## PtSnSi (R-3m)
r2SCAN results
volume: 20 Å³/atom

## Na4NpO4 (C2/m)
r2SCAN results
energy above hull: 41 meV/atom
cohesive energy: 4.44 eV/atom
density: 4.74 g/cm³
formation energy with spin-orbit coupling: -2.219 eV/atom

## ZrCo5 (P6/mmm)
r2SCAN results
site moments (Zr): -0.43 μB

## Cu2AgGa2 (Cmmm)
r2SCAN results
width of hyperbolic range: 0.00 eV
mean interband ε2 from 800 to 2500 nm: 35

## K2Mn2Br7 (P-1)
HSE06 results
computed band gap: 0.4 eV

## CsNa<sub>2</sub>BN<sub>2</sub> (I4/mmm)
r2SCAN results
electron mass (in the ab plane): 0.37 m_e
electron mass (along c): 0.87 m_e

## KAgB<sub>2</sub>Br<sub>8</sub> (R-3)
r2SCAN+rVV10 results
band centre from the valence band top (filled shells, Br 4p): -2.16 eV

## Rb2LaBiSe4 (P2/m)
r2SCAN shifted to the HSE06 gap+SOC results
refractive index at long wavelengths: 2.63
electronic permittivity: 6.90
refractive index at 589 nm: 3.18
birefringence at long wavelengths: 0.270
birefringence at 589 nm: 0.629
onset of direct absorption at 1 per μm: 2.10 eV

## Ag<sub>3</sub>ZrBr<sub>7</sub> (Cm)
HSE06 results
computed least direct gap: 3.05 eV
computed band gap with spin-orbit coupling: 2.95 eV

## CaSc<sub>2</sub>PaS<sub>6</sub> (R3)
HSE06 results
computed band gap: 2.1 eV

## K<sub>2</sub>ZrTeO<sub>6</sub> (Fm-3m)
r2SCAN results
mean electron effective mass: 0.42 m_e

## Sr5SnGe2 (I4/mcm)
r2SCAN results
states at the Fermi level per eV per atom of its element (Sr 4d): 0.070
states at the Fermi level per eV per atom of its element (Sn 5s): 0.001
states at the Fermi level per eV per atom of its element (Sn 5p): 0.045
states at the Fermi level per eV per atom of its element (Ge 4s): 0.002
states at the Fermi level per eV per atom of its element (Ge 4p): 0.21